SevenNet-l3i5 (machine-learned potential) gives CuZnTe2 in Pmc21 a B0 of 45 GPa.

PET-OMat-S (machine-learned potential) predicts that ScPb2VO6 in P4/mmm has a B0 of 144 GPa.

SevenNet-l3i5 (machine-learned potential) predicts that Sr2HfPbO6 in Fm-3m has a B0 of 132 GPa.

PET-OMAD-S (machine-learned potential) gives Cd3HgSTe3 in Pm a B0 of 43 GPa.